Computed values

r2SCAN gives MnNi4Al3 [R-3m, no. 166] an enthalpy of formation of -0.58 eV per atom.
r2SCAN predicts that Ac3N2 [R-3m, no. 166] has an enthalpy of formation of -1.00 eV per atom.
r2SCAN+rVV10 predicts that NdSb2 [Cmce] has an enthalpy of formation of -0.97 eV per atom.
r2SCAN+U predicts that Nb2MoO6 [P2/c] has an enthalpy of formation of -2.63 eV per atom.
r2SCAN+rVV10 predicts that Hf2ZrO [Cc, no. 9] has an enthalpy of formation of -1.52 eV per atom.
r2SCAN gives SrRhAl4 [Pmma, no. 51] an enthalpy of formation of -0.60 eV per atom.
r2SCAN+U gives Li2Cu5Si4O14 [P-1, no. 2] an enthalpy of formation of -2.10 eV per atom.
r2SCAN+rVV10 predicts that Be2Ge2As3P [C2, no. 5] has an enthalpy of formation of -0.26 eV per atom.